- 6H-CdI2 (P-3m1), nanosheet, 1L nanosheet: HSE06 hybrid DFT calculated band-gap energy 3.44 eV; vs experimental value: bulk CdI2 (phase not stated): band gap 3.1 eV (bulk)
- W2Mo (Cmme), (110) surface, 5.1 Å film: DFT (PBE) calculated band-gap energy 0.00 eV